When H at an interstitial site in amorphous In-Sn oxide (In:Sn = 5:1 at. ratio) (in charge state -1, bonded as H–O(In)2(Sn) with O–In 2.13, 2.30 Å and O–Sn 2.42 Å, next O 2.35 Å from H) is calculated with r²SCAN (remark: a learned potential made the glass; this method's wavenumbers just missed their lab check), the harmonic O-H stretch wavenumber is 3657 cm-1, the O-H bond length is 0.970 Å and the Bader charge of H is 0.57 e.
We ran B2GP-PLYP-D3(BJ)//ωB97X-D3(BJ) on gaseous AlMe2(AsH3)⁻ (singlet, in loosely held pieces, anion of: (arsine)dimethylaluminium) (remark: another form is lower in this method) and found that its electronic energy of the triplet relative to the singlet is 0.27 eV.
When the reaction Sc(Me-amd)Cp2* → Sc(Me-amd)(Cp)* + (Cp)* on Al/Sc-terminated Al3Sc(111) precovered with 10.3 Sc per nm² (2.03 nm² cell, Me-amd: N,N'-dimethylacetamidinate) is calculated with harmonic transition-state theory on RPBE//rev-vdW-DF2 (remark: the program warned about an electronic state; an adsorbate's ring lies on the surface, and has nearly left its metal; an adsorbed state may be short-lived; it may split as it lands; the path may rise further; only an estimate, as no saddle converged; may be too fast, as any rise to the separated fragments isn't counted), the log10 of the forward rate constant in s⁻¹ (200 °C) is 11.6, the log10 of the forward rate constant in s⁻¹ (300 °C) is 11.7 and the log10 of the forward rate constant in s⁻¹ (400 °C) is 11.8.
When Nb_6 on clean GaN(101̄0) (putative global minimum, unreacted with the surface) is calculated with HSE06+D3(BJ)//r²SCAN+rVV10 (remark: the same calculation in r2SCAN+rVV10 missed its lab check; a larger cell may hold a lower, longer shape; rests on an intact structure that is metastable against reacting with the surface; the program warned about an electronic state; the flat form isn't level), the binding energy per atom against free atoms (positive if bound) is 5.34 eV and the energy to split into adsorbed clusters of 4 and 2 atoms is 1.49 eV.